## Al1 As5 In4(100) surface (space group #119), thickness t = 8.5 Å
DFT (PBEsol) results
IP: 5.0 eV

## Al1 Ni1(10-10) surface (space group #166), thickness t = 3.9 Å
DFT (PBE) results
density of states within about 0.2 eV of the Fermi energy: 0.688 states/eV per atom

## Ag1 Co3 (space group #59)
PET-OMat-S (machine-learned potential) results
minimum optical phonon frequency ω_min at the Γ point (imaginary modes negative): 83.06 1/cm

## Ge1 Mg1 O3(001) surface (space group #12), thickness t = 11.9 Å
DFT (PBE) results
surface energy per unit area: 0.9 J/m²

## B1 LiCl(001) surface, thickness t = 12.8 Å
LAK results
E_vac − E_CBM: 0.7 eV

## Bi1 Ge2 Sb1 Te5(010) surface (space group #8), thickness t = 9.1 Å
DFT (r2SCAN) results
remark: doubtful: it includes the strain energy of another functional's geometry
surface energy per unit area: 0.2 J/m²

## Nb1 O6 Sr2 Ti1 (space group #123)
DFT (PBEsol) results
volume: 12 Å3/atom

## C1 N2 Nb2 V1 (space group #139), neutral missing C atom (Va_C), supercell size: 30 atoms, reference: pure elements
PET-OMat-S (machine-learned potential) results
E_f: 0.1 eV

## C40 TaSi2 (space group #180)
WC results
density of states within about 0.4 eV of the Fermi energy: 0.303 states/eV per atom

## alpha-quartz GeO2(0001) surface, thickness t = 7.7 Å
DFT (PBEsol) results
remark: doubtful: it includes the strain energy of another functional's geometry
surface energy per unit area: 0.7 J/m²

## ferroelectric LiTaO3 (space group R3c), (11-20) surface, 10.4 Å film
PBE0@PBE results
IP: 8.2 eV

## Co1 Ni1 Si2(110) surface (space group #25), thickness t = 4.4 Å
DFT (LDA) results
remark: doubtful: it includes the strain energy of another functional's geometry
surface energy per unit area: 1.7 J/m²

## Pd1 Si2 Ti1 (space group #31)
WC results
density of states within about 0.2 eV of the Fermi energy: 0.436 states/eV per atom

## Ca1 Ge1 Mg1(110) surface (space group #216), thickness t = 14.4 Å
DFT (PBE) results
E_vac − E_CBM: 3.0 eV

## rutile CrO2 (space group P42/mnm), (100) surface, 4.4 Å film
DFT (PBEsol) results
work function: 5.8 eV

## Al1 N1, two-dimensional structure
PBE+D4 results
E_vac − E_CBM: 2.2 eV